Computed values

Calculations on p-type carriers in RhYTeO$_6$ (#163) with HSE06 + SOC (remark: The holes are so heavy that they may hop rather than move in bands, which the calculation assumes) yield a Seebeck coefficient at 600 K and a carrier concentration of 1e+18 cm⁻³ of 856 μV K⁻¹, a Seebeck coefficient at 600 K and a carrier concentration of 1e+19 cm⁻³ of 657 μV K⁻¹, a Seebeck coefficient at 600 K and a carrier concentration of 1e+20 cm⁻³ of 459 μV K⁻¹ and a Seebeck coefficient at 600 K and a carrier concentration of 1e+21 cm⁻³ of 259 μV K⁻¹.